Simulation summary

1. rhombohedral ScCr(BO$_{3}$)$_{2}$ [R-3]: r2SCAN+U volume 9.3 Å³ per atom
2. tetragonal PbSnTe$_{2}$ [P4/mmm]: r2SCAN meta-GGA volume 33.7 Å³ per atom